At the MACE-MPA-0 (machine-learned potential) level, CrZr2N3 (space group I4/mmm) (remark: without LO-TO splitting) shows an ω_max(Γ) of 569 cm⁻¹.
According to SevenNet-l3i5 (machine-learned potential), Cr6RuCoN2 (space group P4/mmm) (remark: without LO-TO splitting) has an ω_max(Γ) of 875 cm⁻¹.